Computed values

Within HSE06, TiV2NiSi2 (R-3m) (remark: doubtful: it includes the strain energy of another functional's geometry) is found to have an enthalpy of formation of -0.04 eV/atom.

Within HSE06+D3(BJ), ZrTi2SnSe8 (C2/m) is found to have a D(E) averaged from about 0.4 eV below to about 0.4 eV above EF of 0.115 states/eV per atom.

Within SOGGA, a neutral lithium-on-germanium antisite in Li2CoGeS4 (Pc) (pure-element reservoirs, 32-atom supercell) (remark: doubtful: it includes the strain energy of another functional's geometry) is found to have an E_form of 1.43 eV.

Within r2SCAN+D3(BJ), a sheet of HfVSnS6 (Cm) (2 layers) is found to have an electron affinity of 6.18 eV.

Within PBEsol, Co3Ga2Al (P4/mmm) (remark: without LO-TO splitting) is found to have a highest-frequency Γ mode without LO–TO splitting of 370 cm^-1.

Within LDA, a (001)-oriented NaCrF6 surface (Fm-3m) (8.1 Å thick film) is found to have a D(E) averaged from about 0.2 eV below to about 0.2 eV above EF of 0.966 states/eV per atom, a degree of spin polarisation around EF of 100 % and a largest on-site spin moment of 0.923 μ_B.

D022 TaAl3 was studied in r2SCAN+SOC, where its D(E) averaged from about 0.4 eV below to about 0.4 eV above EF equals 0.165 states/eV per atom.

Within BEEF-vdW, a (010)-oriented Sr4Ca3Au2 surface (C2/m) (8.3 Å thick film) (remark: doubtful: it includes the strain energy of another functional's geometry) is found to have an E_surf of 0.48 J/m2.

Sc2Zn (I4/mmm) was studied in HISS, where its D(E) averaged from about 0.2 eV below to about 0.2 eV above EF equals 0.768 states/eV per atom and its average electron speed at the Fermi level equals 2.969 10⁵ m/s.

Within PET-OMat-S (machine-learned potential), Cs2YbBr3Cl (Immm) is found to have a B0 of 15 GPa.

Within HSE06, FrMnF3 (Pm-3m) is found to have a lattice parameter a of 4.395 Å.

Within BEEF-vdW, a sheet of Sn2Se3Te (Pmn21) (2 layers) (remark: doubtful) is found to have an electron affinity of 5.47 eV.

A neutral vacancy on the vanadium sublattice in V3Mn (Pm-3n) (32-atom supercell) was studied in r²SCAN, where its D(E) averaged from about 0.4 eV below to about 0.4 eV above EF equals 1.025 states/eV per atom.

Mo2CoNi (I4/mmm) was studied in PBEsol+SOC, where its D(E) averaged from about 0.2 eV below to about 0.2 eV above EF equals 0.843 states/eV per atom, its largest on-site spin moment equals 0.576 μ_B and its magnitude of the largest atomic orbital magnetic moment equals 0.033 μ_B.

Within rVV10, Mo substituting for V (site 1 of 2) in HfTi5V2N4 (Pm) (25% Mo) is found to have a D(E) averaged from about 0.4 eV below to about 0.4 eV above EF of 0.576 states/eV per atom.

Within HISS, a (101)-oriented Ti6CSb2 surface (Fm-3m) (4.8 Å thick film) (remark: doubtful) is found to have a calculated band-gap energy of 0.46 eV.